{"formula": "Heusler UNi2In", "xc": "BEEF-vdW", "remark": "without LO-TO splitting", "highest phonon wavenumber at q = 0 (without LO–TO splitting) [cm^-1]": 152}
{"formula": "Cu3Mo13", "sg": "Amm2, No. 38", "xc": "MACE-MPA-0 (machine-learned potential)", "remark": "without LO-TO splitting", "highest phonon wavenumber at q = 0 (without LO–TO splitting) [cm^-1]": 209}
{"formula": "Ta2MoPt", "sg": "P4/mmm, No. 123", "xc": "HSE06", "remark": "without LO-TO splitting", "highest phonon wavenumber at q = 0 (without LO–TO splitting) [cm^-1]": 245}
{"formula": "C6F4Cl2", "sg": "P21/c, No. 14", "xc": "rVV10", "remark": "without LO-TO splitting", "highest phonon wavenumber at q = 0 (without LO–TO splitting) [cm^-1]": 1584}
{"formula": "PbSnGePAs", "sg": "P1, No. 1", "xc": "PBEsol", "remark": "doubtful: it relaxed to a cell whose proportions differ from the given one's by over 8%; without LO-TO splitting", "highest phonon wavenumber at q = 0 (without LO–TO splitting) [cm^-1]": 293}
{"formula": "AsCl3 (arsenous chloride)", "sg": "R-3, No. 148", "case": "P = 3 GPa", "xc": "rev-vdW-DF2", "remark": "without LO-TO splitting", "highest phonon wavenumber at q = 0 (without LO–TO splitting) [cm^-1]": 350}
{"formula": "Co4Mo3", "sg": "I4/mmm", "xc": "MACE-MPA-0 (machine-learned potential)", "remark": "without LO-TO splitting", "highest phonon wavenumber at q = 0 (without LO–TO splitting) [cm^-1]": 192}
{"formula": "Mg3SeTe2", "sg": "I-4m2", "xc": "LDA", "remark": "without LO-TO splitting", "highest phonon wavenumber at q = 0 (without LO–TO splitting) [cm^-1]": 310}
{"formula": "Ge3Pb4C3", "sg": "R3m, No. 160", "xc": "PET-MAD-S 1.6 (machine-learned potential)", "remark": "without LO-TO splitting", "highest phonon wavenumber at q = 0 (without LO–TO splitting) [cm^-1]": 1529}
{"formula": "Sc4AuHgC2", "sg": "P-6m2, No. 187", "xc": "PET-OMAD-S (machine-learned potential)", "remark": "without LO-TO splitting", "highest phonon wavenumber at q = 0 (without LO–TO splitting) [cm^-1]": 463}
{"formula": "In2Al6As7Sb", "sg": "P3m1, No. 156", "xc": "PET-OMat-S (machine-learned potential)", "remark": "without LO-TO splitting", "highest phonon wavenumber at q = 0 (without LO–TO splitting) [cm^-1]": 359}
{"formula": "YNi2B2", "sg": "Fddd, No. 70", "xc": "PBEsol", "remark": "without LO-TO splitting", "highest phonon wavenumber at q = 0 (without LO–TO splitting) [cm^-1]": 721}
{"formula": "Mn2O3 (dimanganese trioxide)", "sg": "R-3, No. 148", "case": "(0001) in-plane biaxial strain of -2%", "xc": "SevenNet-l3i5 (machine-learned potential)", "remark": "doubtful; without LO-TO splitting", "highest phonon wavenumber at q = 0 (without LO–TO splitting) [cm^-1]": 585}
{"formula": "InB3N2As2", "sg": "Pmm2, No. 25", "xc": "PET-MAD-S 1.6+D3(BJ) (machine-learned potential)", "remark": "without LO-TO splitting", "highest phonon wavenumber at q = 0 (without LO–TO splitting) [cm^-1]": 1241}
{"formula": "Zr2Co2Ag", "sg": "Immm", "xc": "PET-OMat-S (machine-learned potential)", "remark": "without LO-TO splitting", "highest phonon wavenumber at q = 0 (without LO–TO splitting) [cm^-1]": 264}
{"formula": "SnGe3Pb6", "sg": "I-4m2, No. 119", "xc": "PET-OMAD-S (machine-learned potential)", "remark": "without LO-TO splitting", "highest phonon wavenumber at q = 0 (without LO–TO splitting) [cm^-1]": 175}
{"formula": "ScBi2S4", "sg": "R-3m", "xc": "rVV10", "remark": "without LO-TO splitting", "highest phonon wavenumber at q = 0 (without LO–TO splitting) [cm^-1]": 286}
{"formula": "SrAsP2", "sg": "P-1, No. 2", "xc": "PBEsol", "remark": "without LO-TO splitting", "highest phonon wavenumber at q = 0 (without LO–TO splitting) [cm^-1]": 437}
{"formula": "SrCaAsN", "sg": "Cmcm, No. 63", "xc": "SevenNet-l3i5 (machine-learned potential)", "remark": "without LO-TO splitting", "highest phonon wavenumber at q = 0 (without LO–TO splitting) [cm^-1]": 392}
{"formula": "UO3 (uranyl oxide)", "sg": "P212121, No. 19", "xc": "r2SCAN", "remark": "without LO-TO splitting", "highest phonon wavenumber at q = 0 (without LO–TO splitting) [cm^-1]": 796}
{"formula": "In2GaAl2P5", "sg": "I-4m2, No. 119", "xc": "PBEsol", "remark": "without LO-TO splitting", "highest phonon wavenumber at q = 0 (without LO–TO splitting) [cm^-1]": 434}
{"formula": "PbZnSe2", "sg": "I-42d, No. 122", "xc": "PET-OMAD-S (machine-learned potential)", "remark": "without LO-TO splitting", "highest phonon wavenumber at q = 0 (without LO–TO splitting) [cm^-1]": 223}
{"formula": "Ti5W4", "sg": "P-3m1, No. 164", "xc": "PET-OMat-S (machine-learned potential)", "remark": "without LO-TO splitting", "highest phonon wavenumber at q = 0 (without LO–TO splitting) [cm^-1]": 236}
{"formula": "Ca3MgC4N8", "sg": "R-3m, No. 166", "xc": "PBEsol", "remark": "without LO-TO splitting", "highest phonon wavenumber at q = 0 (without LO–TO splitting) [cm^-1]": 2076}
{"formula": "CeIrSn3", "sg": "I4mm, No. 107", "xc": "SevenNet-0 (machine-learned potential)", "remark": "doubtful: it relaxed to a cell whose proportions differ from the given one's by over 8%; without LO-TO splitting", "highest phonon wavenumber at q = 0 (without LO–TO splitting) [cm^-1]": 205}
{"formula": "RbLiWO4", "sg": "P63, No. 173", "xc": "PBEsol", "remark": "without LO-TO splitting", "highest phonon wavenumber at q = 0 (without LO–TO splitting) [cm^-1]": 947}
{"formula": "Li2HgSnS2Se2", "sg": "Fmm2, No. 42", "xc": "PET-MAD-S 1.6 (machine-learned potential)", "remark": "without LO-TO splitting", "highest phonon wavenumber at q = 0 (without LO–TO splitting) [cm^-1]": 385}
{"formula": "Ca5Cd4Sn", "sg": "P4/mmm", "xc": "MACE-MPA-0 (machine-learned potential)", "remark": "without LO-TO splitting", "highest phonon wavenumber at q = 0 (without LO–TO splitting) [cm^-1]": 152}
{"formula": "Hf2VWNi2Si6", "sg": "Cm, No. 8", "xc": "SevenNet-0 (machine-learned potential)", "remark": "doubtful: it relaxed to a cell whose proportions differ from the given one's by over 8%; without LO-TO splitting", "highest phonon wavenumber at q = 0 (without LO–TO splitting) [cm^-1]": 366}
{"formula": "K2PdF3Cl", "sg": "Amm2", "xc": "SevenNet-0 (machine-learned potential)", "remark": "without LO-TO splitting", "highest phonon wavenumber at q = 0 (without LO–TO splitting) [cm^-1]": 495}
{"formula": "Mo2CrMn3", "sg": "R-3m, No. 166", "xc": "PET-OMat-S (machine-learned potential)", "remark": "without LO-TO splitting", "highest phonon wavenumber at q = 0 (without LO–TO splitting) [cm^-1]": 358}
{"formula": "Al3Se2S", "sg": "P3m1, No. 156", "xc": "rev-vdW-DF2", "remark": "without LO-TO splitting", "highest phonon wavenumber at q = 0 (without LO–TO splitting) [cm^-1]": 467}